{"compound": "single Au atom adsorbed on the Pt(111) surface at a biaxial tensile strain of 1.5%", "method": "transition-state theory on RPBE with PBEsol's prefactor", "remark": "not checked against measurements", "rate per path of hopping in the easiest direction (25 °C) [s⁻¹]": 8e+08, "rate per path of hopping in the easiest direction (100 °C) [s⁻¹]": 3.7e+09, "rate per path of hopping in the easiest direction (250 °C) [s⁻¹]": 2.1e+10, "rate per path of hopping in the easiest direction (400 °C) [s⁻¹]": 5.5e+10}
{"compound": "sodium adatom on silver (111)", "method": "transition-state theory on r2SCAN+rVV10", "remark": "this method missed its lab check on barriers; only a scale, as the barrier is under 3 kT", "rate per path of hopping in the easiest direction (25 °C) [s⁻¹]": 6.7e+11, "rate per path of hopping in the easiest direction (100 °C) [s⁻¹]": 7.4e+11, "rate per path of hopping in the easiest direction (250 °C) [s⁻¹]": 8.2e+11, "rate per path of hopping in the easiest direction (400 °C) [s⁻¹]": 8.7e+11}
{"compound": "a single Ag adatom on diamond(111), with one H on each top C atom", "method": "transition-state theory on rev-vdW-DF2", "remark": "the same calculation in r2SCAN+rVV10 missed its lab check on barriers; a barrier under about 0.01 eV isn't resolved; the prefactor is assumed, and may be tenfold off; only a scale, as the barrier is under 3 kT", "rate per path of hopping in the easiest direction (25 °C) [s⁻¹]": 5.5e+12, "rate per path of hopping in the easiest direction (100 °C) [s⁻¹]": 7.1e+12, "rate per path of hopping in the easiest direction (250 °C) [s⁻¹]": 1e+13, "rate per path of hopping in the easiest direction (400 °C) [s⁻¹]": 1.3e+13}
{"compound": "platinum adatom on niobium (110)", "method": "transition-state theory on r2SCAN+rVV10", "remark": "this method missed its lab check on barriers", "rate per path of hopping in the easiest direction (25 °C) [s⁻¹]": 390, "rate per path of hopping in the easiest direction (100 °C) [s⁻¹]": 30000, "rate per path of hopping in the easiest direction (250 °C) [s⁻¹]": 4.4e+06, "rate per path of hopping in the easiest direction (400 °C) [s⁻¹]": 7e+07}